| formula | case | method | remark | net reaction energy to the desorbed, separated products [eV] | reaction energy ΔE before by-product desorption, products adsorbed [eV] | desorption energy of the gas-phase product [eV] |
|---|---|---|---|---|---|---|
| α-cristobalite SiO2(101) with 4.9 single silanols per nm² | reaction O-Sn(NMe2)3* → O-SnH(NMe2)2* + MeN=CH2 (β-hydride elimination; following O-H* + Sn(NMe2)4 → O-Sn(NMe2)3* + HNMe2; the grafted Sn is bonded to one O of the surface), 1.63 nm² cell | rev-vdW-DF2//r2SCAN+rVV10 | not checked against measurements; other bonds change too | 1.27 | 0.40 | 0.87 |